First-principles data

Task: estimate the DFT (r2SCAN) result for LaMgSnH (space group No. 129).
Answer: net magnetic moment μ 0.00 μ_B/atom

Q: What does strained cells' stresses (r2SCAN+D4) give for LaHI2 (space group No. 194) (temperature: 300, carriers: holes, doping: 19)?
A: The longitudinal elastic constant supplied to AMSET is 37 GPa.